Relaxed structures from a DFT study of the reaction Ru(cymene)(chd)* + O* → Ru(chd)* + cyclo[C(CH(CH3)2)CHCHC(CH3)(O)CHCH]* on Ru(10-15) precovered with 5.9 O per nm²

They can include metastable forms and reference structures, such as a clean host or a free molecule. Learned potentials proposed many of the starting structures, and made any amorphous part.

A slab (O10Ru100), relaxed in rev-vdW-DF2 with the first 50 atoms held:
110
Lattice="14.2115 0 0 -6.4626 11.9131 0 0 0 25" pbc="T T F"
Ru 7.378 0.919 6
Ru 6.086 3.301 6
Ru 4.793 5.684 6
Ru 3.501 8.067 6
Ru 2.208 10.449 6
Ru 0.273 0.148 6.134
Ru -1.02 2.53 6.134
Ru -2.312 4.913 6.134
Ru -3.605 7.296 6.134
Ru -4.897 9.678 6.134
Ru 4.793 1.058 6.803
Ru 3.501 3.441 6.803
Ru 2.208 5.824 6.803
Ru 0.916 8.206 6.803
Ru -0.377 10.589 6.803
Ru 11.899 0.287 6.937
Ru 10.607 2.67 6.937
Ru 9.314 5.053 6.937
Ru 8.022 7.435 6.937
Ru 6.729 9.818 6.937
Ru 2.208 1.198 7.607
Ru 0.916 3.581 7.607
Ru -0.377 5.963 7.607
Ru -1.669 8.346 7.607
Ru -2.962 10.729 7.607
Ru 9.314 0.427 7.741
Ru 8.022 2.81 7.741
Ru 6.729 5.192 7.741
Ru 5.437 7.575 7.741
Ru 4.144 9.957 7.741
Ru -0.377 1.338 8.411
Ru -1.669 3.72 8.411
Ru -2.962 6.103 8.411
Ru -4.254 8.485 8.411
Ru -5.547 10.868 8.411
Ru 6.729 0.567 8.544
Ru 5.437 2.949 8.544
Ru 4.144 5.332 8.544
Ru 2.852 7.714 8.544
Ru 1.559 10.097 8.544
Ru 11.25 1.477 9.214
Ru 9.957 3.86 9.214
Ru 8.665 6.242 9.214
Ru 7.372 8.625 9.214
Ru 6.08 11.008 9.214
Ru 4.144 0.706 9.348
Ru 2.852 3.089 9.348
Ru 1.559 5.471 9.348
Ru 0.267 7.854 9.348
Ru -1.026 10.237 9.348
Ru 8.672 1.62 10.018
Ru 7.373 4.002 10.02
Ru 6.086 6.374 10.028
Ru 4.787 8.759 10.006
Ru 3.503 11.149 10.011
Ru 1.574 0.828 10.114
Ru 0.273 3.245 10.134
Ru -1.018 5.605 10.135
Ru -2.322 7.997 10.117
Ru -3.615 10.382 10.13
Ru 6.09 1.763 10.786
Ru 4.781 4.145 10.802
Ru 3.514 6.537 10.796
Ru 2.208 8.879 10.794
Ru 0.876 11.275 10.823
Ru 11.857 3.33 10.906
Ru 10.577 5.734 10.942
Ru 9.285 8.129 10.925
Ru 7.998 10.509 10.876
Ru 13.168 0.969 10.957
Ru 3.459 1.857 11.625
Ru 0.852 6.654 11.641
Ru -0.409 9.046 11.609
Ru -1.688 11.393 11.598
Ru 2.134 4.256 11.664
Ru 8.003 5.913 11.713
Ru 6.722 8.274 11.706
Ru 5.461 10.624 11.694
Ru 10.635 1.089 11.838
Ru 9.31 3.536 11.805
Ru 0.93 1.973 12.296
Ru -1.704 6.853 12.306
Ru -2.996 9.147 12.314
Ru -0.464 4.384 12.385
Ru -4.368 11.508 12.355
Ru 5.429 6.08 12.475
Ru 4.121 8.393 12.482
Ru 2.829 10.842 12.463
Ru 8.154 1.263 12.615
Ru 6.782 3.583 12.623
Ru 11.232 4.674 13.211
Ru 2.833 6.258 13.225
Ru 8.714 9.28 13.164
Ru 7.383 11.739 13.177
Ru 5.393 1.493 13.303
Ru 12.6 2.1 13.264
Ru 4.253 3.75 13.327
Ru 10.017 6.912 13.294
Ru 1.646 8.52 13.279
Ru 0.223 10.977 13.38
O 9.767 0.516 13.593
O 8.468 3.045 13.557
O 2.471 4.362 13.752
O -1.329 3.864 14.093
O 5.784 3.223 14.372
O 0.738 9.489 14.544
O 5.642 0.102 14.554
O 12.998 0.722 14.572
O 9.091 8.19 14.566
O 10.54 5.675 14.658
